Calculated properties

| Formula | Space group | Case | Theory | Energy relative to the diamond structure [meV/atom] |
|---|---|---|---|---|
| 4H-germanium | P6₃/mmc, hexagonal | started as P63/mmc | LDA | 11.80 |
| lonsdaleite (carbon) | - | started as lonsdaleite | rev-vdW-DF2 | 26.67 |